First-principles data

rev-vdW-DF2 run on Ru(10-11) with adsorbed CH₂CHCHC finished: d_min(C–Ru), adsorbate C to surface Ru = 2.08 Å, d_min(H–Ru), adsorbate H to surface Ru = 2.01 Å, r_max(C–C), adsorbate-internal bonds = 1.48 Å, d_max(C-H) within the adsorbate = 1.15 Å